First-principles data

Calculations on the Hg2Zn3Se4Te(010) surface in Imm2 (film 8.4 angstroms in thickness) with HSE06 yield a computed smallest direct gap of 1.284 eV.

Calculations on the (100) surface of Na4GaI5 (sodium gallium iodide) in C2/m (film 13.1 angstroms in thickness) with PBEsol yield a computed band gap of 2.6 eV.

Calculations on the intermetallic La2AgCu(110) surface in P4/mmm (film 5.2 angstroms in thickness) with r2SCAN+SOC yield a density of states within about 0.2 eV of the Fermi level of 1.347 states/eV per atom.

Calculations on a Ta substitutional on Zr (7-fold site) in Zr3CoSi3 (zirconium cobalt silicide) in C2/m (1 out of 18) with HSE12s yield a density of states within about 0.4 eV of the Fermi level of 0.371 states/eV per atom.